First-principles data

Ag2 Pd6 Pt1(100) slab (C2/m, no. 12), 16.6 Å thin film
functional: DFT-PBEsol
work function: 4.8 eV

TiVPd4 (C2/m)
functional: AM05
remark: doubtful: it includes the strain energy of another functional's geometry
energy of mixing from VPd2 and TiPd2 in the Immm structure: 7.898 meV/atom

Al1 Ga3 La2 Rh4 (C222, no. 21), lithium at the gallium position (LiGa) (5-fold site), 1 in every 9 substituted
functional: DFT-PBEsol
density of states within about 0.4 eV of the Fermi level: 0.545 states/eV per atom

Ga2 La1 Pd1 Rh1 (P4/nmm, no. 129), neutral palladium antisite on the rhodium site (PdRh), 30-atom supercell
functional: DFT-PBEsol
density of states within about 0.4 eV of the Fermi level: 0.585 states/eV per atom

Ag1 Ca2 In1(110) slab (Pmma, no. 51), 9.1 Å thin film
functional: DFT-HSE06
work function: 3.1 eV

Rb2 Te5(110) slab (C2/m, no. 12), 6.7 Å thin film
functional: DFT-r2SCAN
ionization energy: 4.0 eV

Bi2 O4 Sr1 (C2/m, no. 12), rhodium at the bismuth position (RhBi) (site 2 of 2), 1 in every 8 substituted
functional: RS-DDH
computed widest gap near the Fermi level: 2.836 eV
computed gap between filled and empty levels: 2.836 eV
net spin moment of the cell: 2 μB
largest spin moment on one atom: 1.111 μB

Hf1 Si2 Ti2 (P4/mbm, no. 127)
functional: DFT-HSE06
remark: doubtful: it includes the strain energy of another functional's geometry
formation energy: -0.8 eV per atom

Lu1 Pd1 Sn1 (P31m, no. 157), neutral tin vacancy defect (VSn), 27-atom supercell
functional: HSE03
density of states within about 0.4 eV of the Fermi level: 0.363 states/eV per atom

FeCoAl2 (P4/mmm), under +2.25% of biaxial strain in the (001) plane
functional: TM
density of states within about 0.4 eV of the Fermi level: 0.738 states/eV per atom
spin polarisation near the Fermi level: -46.47 %
largest spin moment on one atom: 0.549 μB

Pd1 Ti5 (P4/mmm, no. 123)
functional: DFT-HSE06
remark: doubtful: it includes the strain energy of another functional's geometry
formation energy: -0.2 eV per atom

fergusonite lutetium niobate (C2/c, no. 15)
functional: DFT-HSE06
shortest distance between two atoms: 1.842 Å

Y3FeAl3Sn2 (P-62m)
functional: DFT-PBEsol
bulk modulus: 83 GPa

B2 Ba1 O7 Sb2 (R32, no. 155)
functional: DFT-PBEsol
formation energy: -2.2 eV per atom

Au2 Ti1(101) slab (I4/mmm, no. 139), 9.5 Å thin film
functional: DFT-HSE06
remark: doubtful: it includes the strain energy of another functional's geometry
surface energy: 1.9 J/m²

Al1 Ga2 Sb3 (P6_3mc, no. 186), neutral gallium vacancy defect (VGa) (site 2 of 2), 36-atom supercell
functional: r2SCAN+D3(BJ)-ATM
computed gap between filled and empty levels: 0.000 eV

Mo1 Te8 V2 W1 (P3m1, no. 156)
functional: r2SCAN+rVV10
lattice constant a: 3.571 Å
lattice constant c: 28.16 Å

La2 Mg1 N2(101) slab (I4/mmm, no. 139), 10.8 Å thin film
functional: DFT-r2SCAN
work function: 2.4 eV

Cs1 K1 Na2 Te2(10-10) slab (P-3m1, no. 164), 4.6 Å thin film
functional: HSE12
computed band gap: 1.8 eV

Mg3Pt2PdGa3 (P31m), neutral Pt vacancy, 27-atom cell
functional: HSE12s
density of states within about 0.4 eV of the Fermi level: 0.283 states/eV per atom

YZnGa2 (P4/mmm)
functional: DFT-PBEsol
density of states within about 0.4 eV of the Fermi level: 0.341 states/eV per atom

La6 P5 S1(010) slab (C2/m, no. 12), 12.6 Å thin film
functional: optB88-vdW
density of states within about 0.2 eV of the Fermi level: 0.309 states/eV per atom

Ni1 Sb1 Sn1(0001) slab (R-3m, no. 166), 21.1 Å thin film
functional: DFT-PBEsol
computed band gap: 0.0 eV

P2 Pt5(001) slab (C2/c, no. 15), 3.7 Å thin film
functional: DFT-r2SCAN
remark: doubtful
work function: 5.0 eV